| formula | space group | functional | result |
|---|---|---|---|
| KCdUTe3 | P2_1/m, no. 11 | r2SCAN+rVV10 | ⟨V_Bader⟩(K) 22.9 Å3; ⟨V_Bader⟩(Cd) 22.2 Å3; ⟨V_Bader⟩(U) 24.5 Å3; ⟨V_Bader⟩(Te) 48.1 Å3 |
| PaHI6 | C2/m, no. 12 | r2SCAN+rVV10 | ⟨V_Bader⟩(Pa) 20.9 Å3; ⟨V_Bader⟩(H) 5.2 Å3; ⟨V_Bader⟩(I) 48.7 Å3 |
| Sr3UO6 | P2_1/c, no. 14 | r2SCAN | ⟨V_Bader⟩(Sr) 17.1 Å3; ⟨V_Bader⟩(U) 14.1 Å3; ⟨V_Bader⟩(O) 16.0 Å3 |
| C15H14BrNO | C2, no. 5 | r2SCAN+rVV10 | ⟨V_Bader⟩(C) 10.4 Å3; ⟨V_Bader⟩(H) 6.2 Å3; ⟨V_Bader⟩(O) 17.8 Å3; ⟨V_Bader⟩(N) 14.1 Å3; ⟨V_Bader⟩(Br) 36.5 Å3 |
| Mg4Ag2Zn3 | P-3m1, no. 164 | r2SCAN | ⟨V_Bader⟩(Mg) 6.3 Å3; ⟨V_Bader⟩(Ag) 29.9 Å3; ⟨V_Bader⟩(Zn) 23.7 Å3 |
| Cu2MnTiS4 | I-42m | r2SCAN | ⟨V_Bader⟩(Cu) 13.6 Å3; ⟨V_Bader⟩(Mn) 13.5 Å3; ⟨V_Bader⟩(Ti) 10.6 Å3; ⟨V_Bader⟩(S) 25.7 Å3 |
| Ta6NbAl | Pm-3, no. 200 | r2SCAN | ⟨V_Bader⟩(Ta) 18.4 Å3; ⟨V_Bader⟩(Nb) 17.3 Å3; ⟨V_Bader⟩(Al) 14.8 Å3 |
| RbPaWO6 | Imma, no. 74 | r2SCAN | ⟨V_Bader⟩(Rb) 31.5 Å3; ⟨V_Bader⟩(Pa) 15.9 Å3; ⟨V_Bader⟩(W) 8.6 Å3; ⟨V_Bader⟩(O) 16.7 Å3 |